Crystal & System & Functional & Remark & Log10 of the net rate per site in s⁻¹, ignoring competing reactions (250 °C) & Log10 of the net rate per site in s⁻¹, ignoring competing reactions (400 °C) & Log10 of the net rate per site in s⁻¹, ignoring competing reactions (550 °C) \\
\hline
amorphous SiO2 with 4.1 OH per nm² & reaction O-[C3H9Si]* + MoCl5 → O-MoCl4* + [C3H9Si]Cl at a full inhibitor layer of (dimethylamino)trimethylsilane (bound by SiMe3(NMe2) + H* → SiC3H9* + C2H7N; 2.8 per nm²), 1.45 nm² cell, gas at 10 Pa & transition-state theory on rev-vdW-DF2//r²SCAN+rVV10 & not checked against measurements; one patch of a glass that a learned potential made; the slab has a lower form; with estimated vibrations & -13.1 & -10.3 & -8.5 \\